## Ir2CoNi (I-4m2)
PBEsol results
remark: without LO-TO splitting
ω_max(Γ): 257 1/cm

## rhombohedral Pd₃Se₅Te (R3, no. 146)
r2SCAN+D3(BJ) results
electronic density of states near the Fermi level (within about 0.2 eV): 0.401 states/eV per atom

## tetragonal FePd₂RuTi₈ (I4/mmm, no. 139)
PBEsol+DMFT results
theoretical VBM–CBM gap: 0.00 eV

## orthorhombic Ca₂Nb₂O₇ (Cmc2₁, no. 36)
r2SCAN+rVV10 results
electron band mass: 1.41 mₑ

## tetragonal Ga₂Hf₂La (I4/mmm, no. 139)
r²SCAN results
volume per atom: 23.3 Å^3/atom

## hexagonal Al₃CoRh₂Ti₃ (P6̄2m, no. 189)
MACE-MPA-0 (machine-learned potential) results
C44: 74.10 GPa
Voigt-Reuss-Hill Poisson ratio ν_VRH: 0.329
polycrystalline longitudinal sound velocity: 6.297 km/s
transverse acoustic velocity vT in polycrystalline form: 3.182 km/s
θD from the mean sound velocity: 432.8 K

## hexagonal AlCsSi (P6̄m2, no. 187)
PET-MAD-S 1.6 (machine-learned potential) results
G_VRH: 23.99 GPa
Hill Young's modulus EH: 58.31 GPa
C11: 98.45 GPa
C12: 29.99 GPa
C13: 4.72 GPa
C33: 54.01 GPa

## zinc-blende CdSe (F4̄3m, no. 216), [110] axis strained uniaxially by +2%
M08-HX results
theoretical direct gap Eg,dir: 3.691 eV
experimental value: unstrained CdSe (zincblende, F-43m): band gap = 1.67 eV

## tetragonal Ba₂LaNbO₆ (I4/m, no. 87), [100] axis strained uniaxially by -1.6%
PET-OMAD-S (machine-learned potential) results
lowest optical phonon frequency at Γ (imaginary shown as negative): -76.79 1/cm

## trigonal ordered Hg₀.₂₅Zn₀.₇₅S₀.₅Se₀.₅ (P3m1, no. 156)
PBEsol results
K0: 66 GPa

## L12 TaCo3 (Pm-3m), +1.5% biaxial strain in the (001) plane
vdW-DF-cx results
remark: without LO-TO splitting
ω_max(Γ): 261 1/cm

## rhombohedral C₂InKO₆ (R3̄, no. 148)
PBEsol results
remark: doubtful
hole eff. mass (directional harmonic avg.): 3.395 mₑ